DFT results

monoclinic GeTeO$_4$ (No. 11)
functional: r2SCAN+rVV10
net spin moment: 0.00 μ_B/atom

rhombohedral Hf(TeO$_3$)$_2$ (No. 148)
functional: r2SCAN+rVV10
net spin moment: 0.00 μ_B/atom

triclinic Cs$_4$Fe$_3$AuAl$_3$H$_{18}$ (No. 2)
functional: r2SCAN+rVV10
net spin moment: 0.00 μ_B/atom

Hf4Ru7As6 (Im-3m)
functional: r²SCAN
net spin moment: 0.00 μ_B/atom